{"formula": "subsurface B interstitial in CoAl(110) (Al/Co termination)", "case": "B areal density 1.5 nm⁻², energetically preferred site in the top 2.15 Å of the solid", "xc": "rev-vdW-DF2", "remark": "run without spin, though it may be magnetic; a host atom moved far off its site", "perpendicular height of boron measured from the outermost atoms of the clean surface [Å]": -0.79, "shortest B–Co distance [Å]": 1.94, "shortest B–Al distance [Å]": 2.11, "Bader charge on B [e]": -0.79}